Calculated properties

r2SCAN+rVV10 predicts that CrRh$_2$ (space group P6$_3$/mmc, no. 194) has a V/N of 13 Å³ per atom.
r2SCAN meta-GGA predicts that Y$_2$Sc$_2$Se$_3$S (space group Pm, no. 6) has a V/N of 22 Å³ per atom.